First-principles data

monoclinic Cr$_{2}$Sc$_{2}$CSi$_{2}$ in C2/m, [001] axis strained by +3%, remaining dimensions unchanged / SevenNet-l3i5 (machine-learned potential) (remark: doubtful: it relaxed to a cell whose proportions differ from the given one's by over 8%) / strain energy per atom: 8.483 meV/atom / applied uniaxial stress (σ > 0 for tension): 6.155 GPa